DFT results

crystal; case; method; remark; result
Ru(EtCp)(dmpd)-exposed amorphous Ta2O5 (4.7 OH·nm⁻²) carrying O-Ru(EtCp)* from reaction with O-H*, with Hdmpd released; reaction Ru(EtCp)* + H2 → RuH(EtCp)* + H* (with that H on an atom that held the fragment), lateral cell area 1.27 nm², under 10 Pa of gas; transition-state theory on optB88-vdW//r²SCAN+rVV10; "not checked against measurements; a bond of the adsorbed molecule is much longer than in the gas; one patch of a glass that a learned potential made; the precursor's own reaction is doubtful; the product can fall back, so it assumes a further step that takes 1 s; the slab has a lower form"; "log10 of the net rate per site in s⁻¹ at 150 °C, for this reaction in the absence of competing ones -14.9; log10 of the net rate per site in s⁻¹ at 250 °C, for this reaction in the absence of competing ones -14.1; log10 of the net rate per site in s⁻¹ at 350 °C, for this reaction in the absence of competing ones -13.5; log10 of the net rate per site in s⁻¹ at 450 °C, for this reaction in the absence of competing ones -13.2"
clean Ru(0001); "tricarbonyl(trimethylenemethane)ruthenium adsorbed on a full inhibitor layer of butyl(dimethylamino)dimethylsilane (bound by SiMe2(nBu)(NMe2) → SiC8H20N* + ½ H2; 1.9 per nm²), less one molecule per cell,, lateral cell area 1.57 nm², under 10 Pa of gas"; transition-state theory on rev-vdW-DF2//r²SCAN+rVV10; "not checked against measurements; with estimated vibrations"; log10(equilibrium coverage) of the molecularly adsorbed species at 250 °C, as a fraction of sites and with reactions neglected 0.0
a-Si3N4 surface bearing 4.3 NH2 groups and 4.3 NH groups per nm²; "reaction N-H* + Ru(tmm)(CO)3 → N-Ru(CO)3(tmm·H)* (Ru(tmm)(CO)3 = tricarbonyl(trimethylenemethane)ruthenium) at a full inhibitor layer of phenol (bound by phenol → C6H5O* + H*; 1.7 per nm²), less one molecule per cell,, A = 1.16 nm² per cell"; r²SCAN+rVV10; "not checked against measurements; its edge-sharing tetrahedra may be unusually reactive; one patch of a glass that a learned potential made; the slab has a lower form"; energy of the adsorbed products relative to the separated reactants -0.37 eV
amorphous HfO2 surface with an OH density of 6.7 nm⁻²; "reaction Hf(NMe2)4 → HfC8H24N4(H)* (in which the surface's O-H bond parts, with what it took from the surface in brackets; Hf(NMe2)4 = tetrakis(dimethylamido)hafnium) at a full inhibitor layer of (dimethylamino)dimethyl(3,3,3-trifluoropropyl)silane (bound by SiMe2(C2H4CF3)(NMe2) + H* → SiC5H10F3* + C2H7N; 1.7 per nm²), less one molecule per cell,, lateral cell area 1.19 nm², under 10 Pa of gas"; transition-state theory on optB88-vdW//r²SCAN+rVV10; "not checked against measurements; a product has no bond to the surface, and might desorb; one patch of a glass that a learned potential made; the product can fall back, so it assumes a further step that takes 1 s; with estimated vibrations"; "log10 of the net rate per site in s⁻¹ at 150 °C, for this reaction in the absence of competing ones -7.1; log10 of the net rate per site in s⁻¹ at 250 °C, for this reaction in the absence of competing ones -7.8; log10 of the net rate per site in s⁻¹ at 350 °C, for this reaction in the absence of competing ones -9.9"
bare TaN(100), cubic phase, distorted; "reaction MoO2(acac)2 → C10H13MoO6* + H* (by C-H scission, on the surface's metal atoms; MoO2(acac)2 = bis(acetylacetonato)dioxomolybdenum), A = 1.54 nm² per cell"; rev-vdW-DF2//r²SCAN+rVV10; "not checked against measurements; a structure isn't fully relaxed; its electronic state is in doubt; other bonds change too; the ideal slab's distortion is peculiar to this cell"; energy of the adsorbed products relative to the separated reactants -6.94 eV
amorphous Al2O3 with 7.2 OH per nm²; "reaction O-H* + MoF6 → O-MoF5* + HF at a full inhibitor layer of butylphosphonic acid (bound by BuPO3H2 + OH* → PC4H10O3* + H2O; 5.4 per nm²), 1.11 nm² cell, gas at 10 Pa"; transition-state theory on HSE06-D3(BJ)//r²SCAN+rVV10; "not checked against measurements; from a constrained structure, not a true saddle; one patch of a glass that a learned potential made; the reference layer relaxed to a lower form; the slab has a lower form; with estimated vibrations"; log k (base 10, k in s⁻¹) for the surface reaction from the adsorbed state at 400 °C -29.6
wurtzite CoO(0001) with 5.7 bridging OH per nm² (a model of cobalt's native oxide), carrying the product of Ru(dmbd)(CO)3 → Ru(dmbd)(CO)2* + CO; reaction Ru(dmbd)(CO)2* + H2 → RuH(CO)2(dmbd·H)*, lateral cell area 1.40 nm², under 10 Pa of gas; transition-state theory on r²SCAN+rVV10; "not checked against measurements; the product can fall back, so it assumes a further step that takes 1 s"; "log10 of the net rate per site in s⁻¹ at 150 °C, for this reaction in the absence of competing ones -13.7; log10 of the net rate per site in s⁻¹ at 250 °C, for this reaction in the absence of competing ones -10.6; log10 of the net rate per site in s⁻¹ at 350 °C, for this reaction in the absence of competing ones -9.6; log10 of the net rate per site in s⁻¹ at 450 °C, for this reaction in the absence of competing ones -9.7"
bare Co(0001); "reaction C5H7O2* + H2O → Hacac + OH* at a full inhibitor layer of acetylacetone (enol) (bound by Hacac → C5H7O2* + ½ H2; 2.7 per nm²), 1.47 nm² cell"; rev-vdW-DF2//r²SCAN+rVV10; r2SCAN+rVV10 missed its lab check on layers' densities and losses; "energy of the adsorbed products relative to the separated reactants 0.36 eV; reaction energy to the fully separated products, referenced to the separated reactants 0.72 eV; desorption energy of the gaseous by-product 0.35 eV"
bare Cu(111); "HfCl4 adsorbed on a full inhibitor layer of FC6H4NH2 (bound by FC6H4NH2 → C6H5NF* + ½ H2; 5.4 per nm²), less one molecule per cell,, 1.48 nm² cell"; transition-state theory on optB88-vdW//r²SCAN+rVV10; "not checked against measurements; with estimated vibrations"; "Arrhenius activation energy of molecular desorption at 250 °C 0.48 eV; log10 k_des (k_des in s⁻¹) for desorption of the intact molecule at 150 °C 11.1; log10 k_des (k_des in s⁻¹) for desorption of the intact molecule at 250 °C 12.2; log10 k_des (k_des in s⁻¹) for desorption of the intact molecule at 350 °C 13.0"
amorphous SiO2 with 4.1 OH per nm²; "TiI4 adsorbed on a full inhibitor layer of (dimethylamino)trimethylsilane (bound by SiMe3(NMe2) + H* → SiC3H9* + C2H7N; 2.8 per nm²), 1.45 nm² cell, gas at 10 Pa"; transition-state theory on r²SCAN+rVV10; "not checked against measurements; one patch of a glass that a learned potential made; the slab has a lower form; with estimated vibrations"; log10(equilibrium coverage) of the molecularly adsorbed species at 400 °C, as a fraction of sites and with reactions neglected -11.0
bare Mo(110); "reaction [C6H13S]* + MoCl5 → Cl* + [C6H13S]MoCl4* at a full inhibitor layer of hexanethiol (bound by HexSH → C6H13S* + ½ H2; 5.9 per nm²), 1.54 nm² cell"; optB88-vdW//r²SCAN+rVV10; not checked against measurements; "energy of the adsorbed products relative to the separated reactants -0.67 eV; reaction energy to the fully separated products, referenced to the separated reactants 0.95 eV"
bare C54-TiSi2(001); "H2O adsorbed on a full inhibitor layer of butylphosphonic acid (bound by BuPO3H2 → PC4H10O3* + H*; 3.8 per nm²), 1.57 nm² cell"; r²SCAN+rVV10; "includes a rearrangement of the surface; the slab has a lower form"; "change in surface dipole moment per simulation cell upon adsorption (positive when its positive end faces outward) 0.19 e Å; adsorbate-induced work function shift -0.22 eV; ZPVE contribution to the adsorption energy 0.13 eV; molar entropy of adsorption (harmonic) at 250 °C and 1 bar -158 J/(mol K)"
bare TiN(100) slab; "H2 adsorbed on a full inhibitor layer of iodoethane (bound by EtI → C2H5* + I*; 1.7 per nm²), A = 1.78 nm² per cell"; r²SCAN+rVV10; -; "shortest H–Ti distance between the molecule and the surface (H in the molecule, Ti in the surface) 2.16 Å; Δd/d0 of the molecule's most elongated H-H bond upon adsorption 3 %; net Bader charge on the adsorbed molecule -0.01 e"
clean W(110); "reaction C8H20NSi* → CH2* + C7H18NSi* at a full inhibitor layer of (tert-butyl)(dimethylamino)dimethylsilane (bound by SiMe2(tBu)(NMe2) → SiC8H20N* + ½ H2; 2.0 per nm²), A = 1.48 nm² per cell"; RPBE//r²SCAN+rVV10; "r2SCAN+rVV10 missed its lab check on layers' densities and losses; the products may lie far above their lowest places"; reaction energy before product desorption 0.48 eV
model Ru native oxide: disordered RuO2 overlayer on Ru(0001), 3.8 OH per nm²; "reaction MoCl5 → MoCl4* + Cl* at a full inhibitor layer of butanethiol (bound by BuSH + OH* → C4H9S* + H2O; 3.8 per nm²), less one molecule per cell,, lateral cell area 1.57 nm², under 10 Pa of gas"; transition-state theory on r²SCAN+rVV10; "not checked against measurements; from a constrained structure, not a true saddle; its electronic state is in doubt; one patch of a glass that a learned potential made; the adsorbed precursor is ionized, so this holds only at about one per cell; the product can fall back, so it assumes a further step that takes 1 s; the reference layer relaxed to a lower form; the top may be a constrained point on the way into the layer; with estimated vibrations"; "log10 of the net rate per site in s⁻¹ at 250 °C, for this reaction in the absence of competing ones -1.5; log10 of the net rate per site in s⁻¹ at 400 °C, for this reaction in the absence of competing ones -4.4; log10 of the net rate per site in s⁻¹ at 550 °C, for this reaction in the absence of competing ones -6.2"
AlN(0001), with NH2 on three in four of the top Al atoms and NH3 on the rest, carrying the product of Ru(chd)(CO)3 → Ru(chd)(CO)2* + CO; reaction Ru(chd)(CO)2* + H2 → Ru(chd)(CO)2(H2) (which leaves the surface), 1.00 nm² cell; rev-vdW-DF2//r²SCAN+rVV10; "not checked against measurements; a barrierless path may exist; the polar slab has an unscreened field; the surface rearranged as it relaxed"; "transition-state energy relative to the adsorbed state 0.52 eV; apparent barrier (transition state vs. separated reactants) 0.18 eV"
a-WO3 with 4.1 OH/nm² (W native oxide model); "reaction MoCl5 → MoCl4* + Cl* at a full inhibitor layer of trimethoxy(propyl)silane (bound by Si(nPr)(OMe)3 + H* → SiC5H13O2* + CH4O; 2.0 per nm²), less one molecule per cell,, lateral cell area 1.46 nm², under 10 Pa of gas"; transition-state theory on HSE06-D3(BJ)//r²SCAN+rVV10; "not checked against measurements; a higher saddle may lie on the way; in the adsorbed product the ligand only bridges to the surface; no saddle was found; one patch of a glass that a learned potential made; the product can fall back, so it assumes a further step that takes 1 s; the products lie above the transition state; with estimated vibrations"; "log10 of the net rate per site in s⁻¹ at 250 °C, for this reaction in the absence of competing ones -5.7; log10 of the net rate per site in s⁻¹ at 400 °C, for this reaction in the absence of competing ones -7.4; log10 of the net rate per site in s⁻¹ at 550 °C, for this reaction in the absence of competing ones -8.5"
clean Ir(111); "reaction HfCl4 → HfCl3* + Cl* at a full inhibitor layer of butanethiol (bound by BuSH → C4H9S* + ½ H2; 5.7 per nm²), less one molecule per cell,, A = 1.59 nm² per cell"; r²SCAN+rVV10; -; "reacting Hf–Cl bond distance at the saddle point 3.81 Å; reacting Hf–Ir bond distance at the saddle point 2.88 Å; reacting Cl–Ir bond distance at the saddle point 2.36 Å"
hydroxylated monoclinic ZrO2(-111), with 4.5 bridging OH per nm², carrying the product of O-H* + Ru(cymene)(chd) → O-Ru(cymene)(chd·H)*; H2 adsorbed, lateral cell area 1.33 nm², under 10 Pa of gas; transition-state theory on HSE06-D3(BJ)//r²SCAN+rVV10; not checked against measurements; log10(equilibrium coverage) of the molecularly adsorbed species at 250 °C, as a fraction of sites and with reactions neglected -8.6
Si(100) (2×1) reconstructed surface with every dimer atom capped by one H; reaction Si-H* + NiCp2 → Si-Ni(C5H5)* + CpH (NiCp2 = bis(cyclopentadienyl)nickel), lateral cell area 1.18 nm², under 10 Pa of gas; transition-state theory on rev-vdW-DF2//r²SCAN+rVV10; "this method missed its lab check on sticking probabilities; a spin crossing wasn't calculated; its electronic state is in doubt"; "Arrhenius activation energy for reaction from the adsorbed state (250 °C) 0.72 eV; log k (base 10, k in s⁻¹) for the surface reaction from the adsorbed state at 250 °C 4.4; log10 of the reverse rate constant in s⁻¹ at 250 °C 7.6; base-10 logarithm of the reactive sticking coefficient, 250 °C -8.1"